First-principles data

* an adlayer of Cp on Si-terminated tetragonal MoSi2(112), 1.65 nm² cell: RPBE//rev-vdW-DF2 (remark: not checked against measurements; the surface itself rearranges) mean formation energy per adsorbate at 5.4 per nm², against CH4(g) and H2(g) 7.46 eV
* an adlayer of atomic Si on Co/Si-terminated CoSi2(110), 1.21 nm² cell: r2SCAN+rVV10//rev-vdW-DF2 (remark: not checked against measurements) mean formation energy per adsorbate at 0.8 per nm², against SiH4(g) and H2(g) -0.26 eV, mean formation energy per adsorbate at 12.4 per nm², against SiH4(g) and H2(g) -0.36 eV, mean formation energy per adsorbate at 14.8 per nm², against SiH4(g) and H2(g) -0.37 eV
* an adlayer of atomic Cl on Al/Rh-terminated RhAl(110), 1.01 nm² cell: rev-vdW-DF2 (remark: not checked against measurements; at best metastable in rev-vdW-DF2) mean reaction energy per adsorbate for forming the adlayer from Cl2(g), at 10.9 nm⁻² -1.51 eV
* IrAl(110) slab with Al/Ir termination and a CH3C adsorbate layer, in-plane cell area 1.02 nm²: optB88-vdW//rev-vdW-DF2 (remark: not checked against measurements; lies above a mixture of thinner and denser layers in rev-vdW-DF2) mean formation energy per adsorbate at 8.8 per nm², against CH4(g) and H2(g) 2.46 eV
* CoAl(110) slab with Al/Co termination and a N(CH3)2 adsorbate layer, in-plane cell area 0.91 nm²: RPBE//rev-vdW-DF2 (remark: not checked against measurements) mean formation energy per adsorbate at 1.1 per nm², referenced to CH4(g), NH3(g) and H2(g) 2.47 eV, mean formation energy per adsorbate at 2.2 per nm², referenced to CH4(g), NH3(g) and H2(g) 2.48 eV, mean formation energy per adsorbate at 3.3 per nm², referenced to CH4(g), NH3(g) and H2(g) 2.61 eV, mean formation energy per adsorbate at 4.4 per nm², referenced to CH4(g), NH3(g) and H2(g) 2.67 eV
* atomic I adlayer on Si-terminated NbSi2(10-12), in-plane cell area 1.53 nm²: rev-vdW-DF2 (remark: not checked against measurements; the surface itself rearranges; at best metastable in rev-vdW-DF2) mean reaction energy per adsorbate for forming the adlayer from I2(g), at 8.5 nm⁻² -1.07 eV
* adlayer of Cp on Si-terminated C54-TiSi2(111), in-plane cell area 1.82 nm²: optB88-vdW//rev-vdW-DF2 (remark: not checked against measurements; the surface itself rearranges; at best metastable in rev-vdW-DF2) mean formation energy per adsorbate at 5.5 per nm², against CH4(g) and H2(g) 6.04 eV
* adlayer of NiCp on Si-terminated NiSi2(111), in-plane cell area 1.54 nm²: RPBE//rev-vdW-DF2 (remark: not checked against measurements) E_form per adsorbate (mean, 0.7 nm⁻², reference states Ni(s), CH4(g), H2(g)) 5.93 eV, E_form per adsorbate (mean, 1.3 nm⁻², reference states Ni(s), CH4(g), H2(g)) 5.93 eV, E_form per adsorbate (mean, 2.0 nm⁻², reference states Ni(s), CH4(g), H2(g)) 5.98 eV, E_form per adsorbate (mean, 2.6 nm⁻², reference states Ni(s), CH4(g), H2(g)) 6.00 eV, E_form per adsorbate (mean, 3.9 nm⁻², reference states Ni(s), CH4(g), H2(g)) 6.78 eV
* SiCl/ZrSi2(021) adlayer (Si-terminated substrate, axes c < a < b), in-plane cell area 0.92 nm²: optB88-vdW//rev-vdW-DF2 (remark: not checked against measurements) mean formation energy per adsorbate at 8.7 per nm², referenced to SiH4(g), HCl(g) and H2(g) -1.10 eV, mean formation energy per adsorbate at 9.8 per nm², referenced to SiH4(g), HCl(g) and H2(g) -1.03 eV
* Ni/Si-terminated NiSi(010) surface with an adsorbed CH2CHCH2 layer (lattice constants b < a < c), in-plane cell area 1.16 nm²: optB88-vdW//rev-vdW-DF2 (remark: not checked against measurements; lies above a mixture of thinner and denser layers in rev-vdW-DF2) mean formation energy per adsorbate at 6.1 per nm², against CH4(g) and H2(g) 2.67 eV
* N,N'-dimethylacetamidinate adlayer on the (0001) surface of cobalt, 1.33 nm² cell, Me-amd: N,N'-dimethylacetamidinate: r2SCAN+rVV10//rev-vdW-DF2 (remark: not checked against measurements) mean formation energy per adsorbate at 0.8 per nm², referenced to CH4(g), NH3(g) and H2(g) 3.46 eV, mean formation energy per adsorbate at 1.5 per nm², referenced to CH4(g), NH3(g) and H2(g) 3.55 eV
* an adlayer of MoCp on Mo(321), 1.67 nm² cell: optB88-vdW//rev-vdW-DF2 (remark: not checked against measurements; at best metastable in rev-vdW-DF2) E_form per adsorbate (mean, 3.0 nm⁻², reference states Mo(s), CH4(g), H2(g)) 3.87 eV
* an adlayer of NH on Ni(111), 0.85 nm² cell: r2SCAN+rVV10//rev-vdW-DF2 (remark: not checked against measurements; the surface itself rearranges; at best metastable in rev-vdW-DF2; its magnetic state may differ from rev-vdW-DF2's) mean formation energy per adsorbate at 15.3 per nm², against NH3(g) and H2(g) 0.78 eV
* CN adsorbed on Ru/Si-terminated CsCl-type RuSi(110), in-plane cell area 0.97 nm²: rev-vdW-DF2 (remark: not checked against measurements; the surface itself rearranges; at best metastable in rev-vdW-DF2; a forced packing, past saturation) mean formation energy per adsorbate at 14.4 per nm², referenced to CH4(g), NH3(g) and H2(g) 3.78 eV
* an adlayer of CH on Si-terminated Mo5Si3(110), 1.01 nm² cell: r2SCAN+rVV10//rev-vdW-DF2 (remark: not checked against measurements; at best metastable in rev-vdW-DF2) mean formation energy per adsorbate at 9.9 per nm², against CH4(g) and H2(g) 1.45 eV, mean formation energy per adsorbate at 11.9 per nm², against CH4(g) and H2(g) 1.68 eV
* an adlayer of atomic Si on Si-terminated MnP-type RhSi(011) (axes b < a < c), 1.58 nm² cell: r2SCAN+rVV10//rev-vdW-DF2 (remark: not checked against measurements; lies above a mixture of thinner and denser layers in rev-vdW-DF2) mean formation energy per adsorbate at 5.1 per nm², against SiH4(g) and H2(g) -0.24 eV
* CH3O(ads) layer on HfSi(210) (Si-term., b < c < a), in-plane cell area 1.07 nm²: RPBE//rev-vdW-DF2 (remark: not checked against measurements) mean formation energy per adsorbate at 0.9 per nm², referenced to CH4(g), H2O(g) and H2(g) 0.15 eV, mean formation energy per adsorbate at 1.9 per nm², referenced to CH4(g), H2O(g) and H2(g) 0.14 eV, mean formation energy per adsorbate at 3.7 per nm², referenced to CH4(g), H2O(g) and H2(g) 0.20 eV, mean formation energy per adsorbate at 5.6 per nm², referenced to CH4(g), H2O(g) and H2(g) 0.50 eV, mean formation energy per adsorbate at 7.5 per nm², referenced to CH4(g), H2O(g) and H2(g) 0.70 eV
* Al(CH3) overlayer on Ru(0001), in-plane cell area 1.02 nm²: rev-vdW-DF2 (remark: not checked against measurements) E_form per adsorbate (mean, 1.0 nm⁻², reference states Al(s), CH4(g), H2(g)) -1.04 eV, E_form per adsorbate (mean, 5.9 nm⁻², reference states Al(s), CH4(g), H2(g)) -1.25 eV, E_form per adsorbate (mean, 6.9 nm⁻², reference states Al(s), CH4(g), H2(g)) -1.26 eV, E_form per adsorbate (mean, 8.8 nm⁻², reference states Al(s), CH4(g), H2(g)) -1.12 eV, E_form per adsorbate (mean, 9.8 nm⁻², reference states Al(s), CH4(g), H2(g)) -0.97 eV, E_form per adsorbate (mean, 11.8 nm⁻², reference states Al(s), CH4(g), H2(g)) -0.53 eV
* atomic aluminum adsorbed as a layer on Pt(111), in-plane cell area 1.29 nm²: optB88-vdW//rev-vdW-DF2 (remark: not checked against measurements) E_f per adsorbate at 0.8 nm⁻² (average, referenced to bulk Al) -1.70 eV, E_f per adsorbate at 2.3 nm⁻² (average, referenced to bulk Al) -1.59 eV, E_f per adsorbate at 4.7 nm⁻² (average, referenced to bulk Al) -1.59 eV, E_f per adsorbate at 7.0 nm⁻² (average, referenced to bulk Al) -1.41 eV, E_f per adsorbate at 9.3 nm⁻² (average, referenced to bulk Al) -1.33 eV, E_f per adsorbate at 11.7 nm⁻² (average, referenced to bulk Al) -1.20 eV
* (CH3)3CN adlayer on the Si-terminated TaSi2 (10-12) facet, in-plane cell area 1.53 nm²: rev-vdW-DF2 (remark: not checked against measurements; the surface itself rearranges; may be far too high, as forms that rebuild the surface were set aside) mean formation energy per adsorbate at 4.6 per nm², referenced to CH4(g), NH3(g) and H2(g) 2.83 eV
* atomic C overlayer on the Co-Si co-terminated (100) face of CoSi, in-plane cell area 1.17 nm²: r2SCAN+rVV10//rev-vdW-DF2 (remark: not checked against measurements; the surface itself rearranges; may be far too high, as forms that rebuild the surface were set aside; the slab's lower magnetic state isn't used) mean formation energy per adsorbate at 10.2 per nm², against CH4(g) and H2(g) 2.86 eV
* NH/γ-TiAl(110) (Al-terminated), in-plane cell area 1.37 nm²: r2SCAN+rVV10//rev-vdW-DF2 (remark: not checked against measurements; the surface itself rearranges; lies above a mixture of thinner and denser layers in rev-vdW-DF2; the slab's lower magnetic state isn't used) mean formation energy per adsorbate at 11.0 per nm², against NH3(g) and H2(g) -0.93 eV
* amidinate adlayer of MeC(NMe)2 on Al3Sc(111) terminated by both Al and Sc, 1.16 nm² cell, Me-amd: N,N'-dimethylacetamidinate: rev-vdW-DF2 (remark: not checked against measurements; the surface itself rearranges; a forced packing, past saturation) mean formation energy per adsorbate at 4.3 per nm², referenced to CH4(g), NH3(g) and H2(g) 3.83 eV
* atomic bromine overlayer on the molybdenum/nitrogen-terminated (001) facet of beta-phase Mo2N, in-plane cell area 1.08 nm²: RPBE//rev-vdW-DF2 (remark: not checked against measurements; lies above a mixture of thinner and denser layers in rev-vdW-DF2) mean reaction energy per adsorbate for forming the adlayer from Br2(g), at 10.2 nm⁻² -1.08 eV